First-principles data

| compound | case | method | remark | highest harmonic frequency of the guest (host atoms fixed) [cm-1] | 2nd highest guest harmonic frequency in the frozen-host approximation [cm-1] | ω$_{harm}$ of the guest (3rd highest mode, fixed host) [cm-1] | 4th highest harmonic eigenfrequency of the guest with the glass immobilised [cm-1] | 5th highest harmonic eigenfrequency of the guest with the glass immobilised [cm-1] |
|---|---|---|---|---|---|---|---|---|
| amorphous SiO$_{2}$ containing one OH for every six silicon atoms (simulated as Si$_{36}$O$_{75}$H$_{6}$) | one triplet O2 molecule, at one cell's bottleneck, in a ring of 7 Si and 7 O atoms, centred 2.12 Å from the nearest atom of the undisturbed glass, closest contact O to H 2.20 Å, at the transition state | r2SCAN+rVV10 | the glass is a bond-switching model; the search can miss sites where the gas takes an electron or reacts | 1590 | 300 | 270 | 230 | 130 |